Computed values

CdPbSnSe₂Te in Imm2 by PET-OMat-S (machine-learned potential) (remark: doubtful: the cell and its end members may not have kept one structure) => Pb₂SnSe₂Te–Cd₂SnSe₂Te mixing energy (Immm endmembers as reference) 4.198 meV per atom